GGA-PBEsol run on Fe2CoNi (R3m), (11-20) surface, 3.7 Å film finished: WF = 4.36 eV
HISS run on Zr2N2O(100) surface (I4/mmm, #139), 10.0 Å slab finished: VBM depth below vacuum = 5.64 eV
GGA-PBEsol run on YMnCo4 (F-43m), neutral Y-on-Mn antisite, 24-atom cell finished: density of states within about 0.4 eV of the Fermi energy = 1.125 states/eV per atom, spin polarization around the Fermi energy = -50.90 %, total spin moment m_s of the cell = 30.37 μB, max. atomic spin moment m_s = 3.656 μB
SevenNet-0 (machine-learned potential) run on Pd3Cu2 (P4/mmm), (110) surface, 7.7 Å film finished: surface energy = 1.43 J/m2
r²SCAN run on YNi3 (C2/m, #12), Lu replacing Y (Lu_{Y}) (16-fold site), sublattice concentration 1/9 finished: substitution energy = -0.27 eV
BEEF-vdW run on Na2TiNi2S4 (P-1, #2), Pt replacing Ni (Pt_{Ni}), sublattice concentration 1/6 finished: density of states within about 0.4 eV of the Fermi energy = 0.549 states/eV per atom
r²SCAN+SOC run on Ti2FePt (P4/mmm, #123), Ta replacing Ti (Ta_{Ti}), sublattice concentration 1/16 finished: substitution energy = 0.65 eV
r²SCAN run on RuIr (Cm, #8), Pt replacing Ru (Pt_{Ru}) (site 5 of 5), sublattice concentration 1/15 finished: density of states within about 0.4 eV of the Fermi energy = 0.937 states/eV per atom